First-principles data

At the GGA-PBEsol level, a neutral magnesium vacancy defect (v$_{Mg}$) (site 2 of 3) in Mg3 S2 Se1 (space group Cc) (supercell of 72 atoms) shows a net magnetic moment of the simulation cell (spin only) of 2 Bohr magnetons and a largest local spin magnetic moment μ$_{spin}$ of 0.376 Bohr magnetons. According to GGA-PBEsol, Tl substituting for Sn (next to 1 Ge, 1 Si and 2 Sn) in SnGe2Si4 (space group P1) (1 in 4) has a mean density of states in a window of roughly ±0.4 eV centred on E$_F$ of 0.093 states/eV per atom. According to HISS, the Al2 Fe3 Si1 (10-10) surface (space group P6$_3$/mmc) (d$_{slab}$ = 4.1 Å) (remark: doubtful: it includes the strain energy of another functional's geometry) has a surface formation energy of 1.52 J m-2. At the r²SCAN level, Co2 Ge2 Zr1 (space group Fmmm) shows a mean density of states in a window of roughly ±0.4 eV centred on E$_F$ of 0.611 states/eV per atom, an isotropic shear modulus μ (Hill approximation) of 91.80 GPa, a VRH Young's modulus of 234.7 GPa, a Poisson's ratio from the Hill-averaged bulk and shear moduli of 0.278, a v$_L$ (polycrystal) of 6.040 km s⁻¹ and a transverse elastic wave velocity in the polycrystal of 3.348 km s⁻¹. According to PET-OMAD-S (machine-learned potential), Y2NbVSe8 (space group I-4) has a cell volume per atom of 24.7 Å^3/atom. According to GGA-PBEsol, the C1 N4 Sc5 (001) surface (space group I4/m) (d$_{slab}$ = 9.0 Å) has a WF of 4.15 eV. According to r²SCAN, the Al3 Hf3 Ir1 Si2 (10-10) surface (space group P-62m) (d$_{slab}$ = 22.7 Å) has a WF of 3.61 eV. At the HSE06+D3 level, Bi4 Se1 Te5 (space group P2/m) shows a lowest photon energy hν with α ≥ 10 μm⁻¹ of 1.582 eV, an optical reflectance for 589 nm light of 57.88 %, an optical constant n at 589 nm of 6.411, an optical constant n at 193 nm of 0.920 and a k at 193 nm of 1.294.